Calculated properties

Within EAM (force field), Fe2Co5Pd5 (C2/m) is found to have an arithmetic mean of the Voigt and Reuss shear moduli of 55.36 GPa, an E_VRH of 150.9 GPa, a highest Γ-point phonon frequency of the simulation cell of 254.3 cm-1, a ν_VRH of 0.363, a longitudinal wave speed cL in a polycrystal of 5.057 km/s and a transverse elastic wave velocity in the polycrystal of 2.347 km/s.
Within optPBE-vdW, the (11-20) surface plane of BaCaZn2Sn2 (P-3m1, #164) (7.0-Å-thick slab) is found to have a work function φ of 3.89 eV.